Calculated properties

| formula | symmetry | functional | reflectance (450 nm) [%] | reflectance (550 nm) [%] | reflectance (633 nm) [%] | reflectance (650 nm) [%] |
|---|---|---|---|---|---|---|
| Ba2Pt6GeSb | R-3m | DFT (r2SCAN) | 49 | 47 | 47 | 47 |
| In4Ag6Ba | P-6 | DFT (r2SCAN) | 64 | 59 | 71 | 73 |
| Au4In2Si | P21/m | DFT (r2SCAN) | 68 | 71 | 73 | 73 |
| CuPd4Ba2Ge3 | P-4m2 | DFT (r2SCAN) | 34 | 51 | 56 | 57 |
| Al2Mg2Y | I4/mmm | DFT (r2SCAN) | 54 | 55 | 63 | 64 |
| rock-salt praseodymium(II) oxide | - | DFT (r2SCAN) | 71 | 82 | 87 | 88 |
| Pt3NbMg2 | P4/mmm | DFT (r2SCAN) | 55 | 57 | 67 | 68 |
| Ru | P63/mmc | DFT (r2SCAN) | 76 | 73 | 75 | 75 |